Ni₂MgP (Cmcm); r²SCAN; magnitude of the Ni quadrupole coupling constant 6.74 MHz; highest ν_NQR(Ni) 3.48 MHz; P-site Vzz 2.33 ×10²¹ V/m²; asymmetry parameter of the electric field gradient at P 0.90
V6MnRu5 (Immm); r²SCAN; average V Bader charge 1.04 e; average Mn Bader charge -0.35 e; average Ru Bader charge -1.18 e